Computed values

compound	symmetry	system	functional	result
Nb₄VMn₅	P4/mmm	(101) surface plane, 8.8-Å-thick slab	r²SCAN	density of states within about 0.2 eV of the Fermi level 0.700 states/eV per atom
LaPt₂PdSi₂	P-3m1	-	HSE	density of states within about 0.2 eV of the Fermi level 0.375 states/eV per atom
MoPt₄	I4/m	(100) surface plane, 6.2-Å-thick slab	HSE	density of states within about 0.2 eV of the Fermi level 0.692 states/eV per atom
TaAl	P6₃/mmc	(10-10) surface plane, 12.6-Å-thick slab	r²SCAN+SOC	density of states within about 0.2 eV of the Fermi level 0.530 states/eV per atom
Y5AuTe4	I4/m	(001) surface, 9.1 Å film	r²SCAN	density of states within about 0.2 eV of the Fermi level 0.593 states/eV per atom
WRhPt	Imm2	(100) surface plane, 5.5-Å-thick slab	HSE	density of states within about 0.2 eV of the Fermi level 0.345 states/eV per atom
NbPt₂Pd₆	C2/m	-	GGA-PBEsol	density of states within about 0.2 eV of the Fermi level 0.855 states/eV per atom; shear modulus (Hill average) 85.22 GPa; Young's modulus (Hill average) 227.3 GPa; Poisson's ratio (Hill average) 0.334; longitudinal speed of sound in a polycrystal 4.949 km/s; transverse speed of sound in a polycrystal 2.471 km/s
ZrTiSi	-	(001)-oriented film, roughly 7 angstroms thick, using the ordered phase's crystallographic axes	r²SCAN	density of states within about 0.2 eV of the Fermi level 1.024 states/eV per atom
Ta₂WMo₈	C2/m	(001) surface plane, 13.6-Å-thick slab	HSE	density of states within about 0.2 eV of the Fermi level 0.593 states/eV per atom
Nb4Ni	Fmmm	(010) surface, 4.3 Å film	GGA-PBEsol	density of states within about 0.2 eV of the Fermi level 1.348 states/eV per atom
Hf6PtSe2	P-62m	(10-10) surface, 19.2 Å film	SCAN+rVV10	density of states within about 0.2 eV of the Fermi level 0.634 states/eV per atom
Y4CuZn2Ga	R-3m	(11-20) surface, 7.4 Å film	r²SCAN	density of states within about 0.2 eV of the Fermi level 0.810 states/eV per atom
VO	-	(11-20)-oriented film, ca. 9 Å thick, outermost oxygen exchanged for sulfur	HSE	density of states within about 0.2 eV of the Fermi level 0.398 states/eV per atom
Ba₂N	R-3m	(10-11) surface plane, 16.8-Å-thick slab	r²SCAN	density of states within about 0.2 eV of the Fermi level 0.479 states/eV per atom
Sc₂Au₄ZnGa	R-3m	(10-10) surface plane, 4.0-Å-thick slab	r²SCAN+SOC	density of states within about 0.2 eV of the Fermi level 0.564 states/eV per atom
NiSe	P-3m1	sheet, 2 layers	BEEF-vdW	density of states within about 0.2 eV of the Fermi level 0.956 states/eV per atom